* Fe4 Nb1 Ti6 W1 (I4/mmm, No. 139): r²SCAN volume per atom 14.1 A^3/atom
* MoPt7 (P-6m2): optB86b-vdW formation enthalpy -0.09 eV atom⁻¹
* Co1 Ir2 Si4 (C2/m, No. 12), in the CoIr2Ge4 lattice: optPBE-vdW D(E) averaged from about 0.2 eV below to about 0.2 eV above E_F 0.338 states/eV per atom, spin polarization near the Fermi level 1.10 %, maximum spin magnetic moment on a single atom 0.417 μB
* W3Se2Te4 (P-6m2), on the lattice of V3Se2Te4: r2SCAN+rVV10 mean nearest-neighbour (NN) spacing 2.672 Å, mean distance d_avg of the 6 nearest atoms from the W site 2.672 Å
* B2 Ir1 Ru1 Sc1 (I-4m2, No. 119): r2SCAN+SOC calculated E_gap 0.00 eV
* B4 Ni2 Ta1 (Immm, No. 71): PBEsol K_0 290 GPa
* B1 Mg2 N3 Zn1 (P6_3/mmc, No. 194), -1.5% (0001) biaxial strain: LDA directionally averaged hole effective mass (harmonic mean) 0.477 mₑ
* Ir4 Sc1 Ti2 V2 Y1 (C222, No. 21), (001) in-plane biaxial strain of -4.5%, no out-of-plane cell relaxation: LDA D(E) averaged from about 0.2 eV below to about 0.2 eV above E_F 0.646 states/eV per atom
* Pt3Mg (I4/mmm): EAM (force field) single-crystal elastic constant C44 60.84 GPa, Hill-averaged Poisson ratio 0.405, polycrystalline P-wave velocity 4.166 km/s, transverse wave speed c_T in a polycrystalline solid 1.668 km/s, elastic Debye temperature θ_D 225.1 K
* Cu3 V1 Zr2 (P4/mmm, No. 123): r²SCAN ρ 7.532 g/cc, mean nearest-neighbour (NN) spacing 2.679 Å
* Na1 S2 Sc1 (R-3m, No. 166), -3% uniaxial strain parallel to [11-20]: GW (G0W0 from HSE06) calculated minimum direct band gap 4.492 eV
* 15R-ZnS, +0.75% uniaxial strain parallel to [0001]: PBEsol directionally averaged hole effective mass (harmonic mean) 0.425 mₑ, energy relative to the unstrained structure 0.351 meV/atom, longitudinal stress in uniaxial tension (+) or compression (−) 0.941 GPa; vs measured: unstrained ZnS (phase not stated): hole mass 0.58 m_e
* YCuO3 (R-3c): PBEsol (remark: doubtful: the cell is unstable against strain in DFT) single-crystal elastic constant C11 73.77 GPa, single-crystal elastic constant C12 398.0 GPa, single-crystal elastic constant C13 130.1 GPa, single-crystal elastic constant C33 254.9 GPa, single-crystal elastic constant C44 62.55 GPa
* Al2 Co1 Mn1 Pt2 Ti2 (C222, No. 21), C222-type ordering: r²SCAN magnetic moment per atom 0.25 Bohr magnetons per atom
* Heusler MnCo2Si: r²SCAN D(E) averaged from about 0.2 eV below to about 0.2 eV above E_F 0.276 states/eV per atom, average Fermi velocity 5.708 10⁵ m/s, spin polarization near the Fermi level 98.75 %, VRH shear modulus G 128.4 GPa, Young's modulus (Voigt–Reuss–Hill average) 326.0 GPa, single-crystal elastic constant C11 352.9 GPa
* CH4N2O (P2_1/c, No. 14): mTASK calculated minimum direct band gap 8.367 eV
* Au1 I4 Tl1 (C2/m, No. 12): HSEsol strong-absorption onset (α = 10 μm⁻¹) 1.645 eV, reflectance (589 nm) 31.79 %, index of refraction at 589 nm 2.594, optical constant k at λ = 589 nm 1.515, index of refraction at 193 nm 1.502, optical constant k at λ = 193 nm 1.505
* S4 Se2 Sn2 V1 (Cm, No. 8), alternating spin-up and spin-down (001) planes: rVV10 magnetic moment per atom 0.00 Bohr magnetons per atom
* Zr2TiGa3 (P4/mmm): r²SCAN D(E) averaged from about 0.2 eV below to about 0.2 eV above E_F 0.801 states/eV per atom
* Au1 La2 Li1 O2 S2 (P-4m2, No. 115): r²SCAN volume per atom 18.0 A^3/atom
* Nb5 P6 Ta1 (Amm2, No. 38), -1% (100) biaxial strain: r²SCAN D(E) averaged from about 0.4 eV below to about 0.4 eV above E_F 0.262 states/eV per atom, energy relative to the unstrained structure 3.139 meV/atom, average in-plane normal stress (+ tensile, − compressive) -3.019 GPa
* Tl2InBr4Cl (I4mm): LDA conduction-band effective mass 0.56 mₑ
* VSn2PtSe8 (P3m1), -0.8% uniaxial strain along [0001]: r2SCAN+rVV10 volume per atom 23.4 A^3/atom
* SrLaVO4 (I4mm): SevenNet-0 (machine-learned potential) K_0 134 GPa